Calculated properties

Crystal; Symmetry; Case; Theory; Remark; Result
Ta-on-Hf substitutional defect near the amorphous HfO2/amorphous SiO2 heterointerface; -; site in the amorphous HfO2 film, 0.1 Å off interface 2, CN = 7 (O); TASK; "one site in one model; shallow levels aren't counted; includes a wider rearrangement of the stack"; "equilibrium charge state for E_F = E_VBM of a-HfO2 1 e; thermodynamically stable charge state for E_F at the a-HfO2 CBM -4 e"
SiO2(101) (α-cristobalite, single SiOH: 4.9 nm⁻²); -; "O atom (in CHFeO2; bonded to C and Fe; accepting an H bond from O; one of 2 alike) of the adsorbed product of the step O-Fe(C5H5)* + HCOOH → O-Fe(O2CH)* + CpH (earlier: FeCp2 binds at O-H and loses Cp as CpH), adsorption density 0.61 nm⁻²"; r²SCAN+rVV10; the product may have lower forms; "interatomic distance between bonded O and C atoms 1.26 Å; interatomic distance between bonded O and Fe atoms 2.19 Å; length of the hydrogen bond accepted from oxygen, measured between H and the acceptor 1.76 Å; vertical distance above the highest heavy atom of the adsorbate-free surface 1.5 Å"
Al(CH3)2Cp adsorbed on Al/Cu-terminated η2-CuAl(001) (axes b < c < a); -; -; detailed balance with unit sticking on r²SCAN+rVV10//rev-vdW-DF2; the same calculation in rev-vdW-DF2 missed its lab check on binding energies; "log10 k_des (s⁻¹) at 200 °C 1.2; log10 k_des (s⁻¹) at 300 °C 4.2; log10 k_des (s⁻¹) at 400 °C 6.2"
OH/NH-terminated β-Si3N4(0001) (6.0 OH nm⁻², 6.0 NH nm⁻²); -; band of the N-H stretch of hydrogen-bonded NH bonded to two Si (2 modes per cell) at the reacting site before the step O-H* + HfCl4 → O-HfCl3* + HCl, A_cell = 1.5 nm²; r²SCAN+rVV10; not checked against measurements; infrared intensity per cell for polarization perpendicular to the surface 20 km/mol
Si2N2O; Cmc2_1, No. 36; point defect Ni_Si, charge +1, spin 5/2, about C1 symmetry, nucleus: O with 1 Si at 1.61 Å and 1 Ni at 1.75 Å, 1.75 Å from the atom with the most spin; r²SCAN on HSE06 geometries; in a test radical the isotropic part was over 25% off the all-electron value; "isotropic hyperfine interaction with the oxygen-17 nucleus -17.0 MHz; ¹⁷O dipolar hyperfine coupling T (A∥ = a_iso + 2T) -3.16 MHz"
hydroxylated rutile SnO2(110) with 4.7 terminal OH and 4.7 bridging OH per nm²; -; reaction O-H* + SnMe(NMe2)3 → O-Sn(NMe2)3* + CH4 (first ligand exchange), lateral cell area of 1.29 nm²; HSE06-D3(BJ)//r²SCAN+rVV10; "not checked against measurements; charge probably enters the slab's conduction band, so it's sensitive to the k-mesh and method; sensitive to the slab's thickness"; "adsorption energy before reaction (negative if bound) -1.05 eV; energy of reaction from isolated reactants to isolated products, at the best site identified -1.40 eV"
amorphous 1:4:1 indium-gallium-zinc oxide; -; "O atom (bonded to 1 In and 2 Ga; 3.34 Å from the defect) at interstitial H (charge -1; as a hydroxyl; nearest metals Ga at 2.5 Å, In at 2.7 Å, In at 2.8 Å, In at 3.2 Å and Ga at 3.2 Å)"; HSE06 on r²SCAN geometries; "such values missed their lab check; a learned potential made the glass; metals trap two of the electrons, and in HSE06 such forms are almost never as stable as charge +1; the sign means little, as η is near 1"; ¹⁷O NMR quadrupolar coupling parameter C_Q 5.10 MHz
wurtzite Al0.75Sc0.25N with oxygen substituted on 6.25% of anion sites and a compensating cation-vacancy concentration of 2.08% of cation sites; -; (0001) epitaxial film, biaxial strain of -1%, alloy modelled by one Al35Sc12N45O3 SQS, spatially uniform P reversal passing through hexagonal BN-like layers; r²SCAN+rVV10; -; "volume per cation at the transition state 19.89 Å³; (c/a)_TS 1.416; computed band gap (at the transition state) 2.3 eV"